Computed values

When an adlayer of SiH3 on Cu(111) (0.9 nm² cell) is calculated with rev-vdW-DF2, the Φ at 7.8 adsorbates per nm² is 4.80 eV and the average Bader charge per adsorbate at a coverage of 7.8 nm⁻² is 0.02 e.